Calculated properties

1. monoclinic Cu$_{10}$Al$_{11}$SiO$_{23}$(OH) (#6): r2SCAN+U+rVV10 density 4.91 g cm⁻³, energy above the lowest-energy combination of other phases 39 meV/atom
2. phenacite (beryllium silicate), (0001)-oriented surface: r²SCAN specific surface energy 1.4 J/m^2
3. tetragonal Sc$_{2}$Hf$_{5}$TiN$_{8}$ (#123): LDA formation enthalpy -2.2 eV per atom
4. Fe14Pd44BeSi (Pm): r²SCAN mean atomic volume 14 Å³ per atom